DFT results

When the H interstitial (H(i)) in W (lowest-energy structure on the migration pathway) is calculated with DFT-r2SCAN (remark: the same calculation in PBEsol missed its lab check), the relaxation volume is 2.7 Å³.